Computed values

Crystal  Space group  System  Theory  Formation energy E_f [eV]
Tl2Zr3Te6  C2/m  neutral Zr vacancy, Zr-rich  r2SCAN  1.75
rhombohedral ZrUC2  R-3m, no. 166  neutral C vacancy, C-rich  LDA  1.47